{"formula": "CaSn3Se4", "sg": "Pm, #6", "xc": "r²SCAN+rVV10", "K0 [GPa]": 40}
{"formula": "CaCu3Ga2", "sg": "P6/mmm, #191", "xc": "r²SCAN", "K0 [GPa]": 93}